When ScSbO$_3$ (R$\bar{3}$) is calculated with r2SCAN+D4, the fraction of antimony s states at the valence band edge is 21 %. When SbAsO$_4$ (C2/c) is calculated with r2SCAN+D4, the fraction of antimony s states at the valence band edge is 27 %.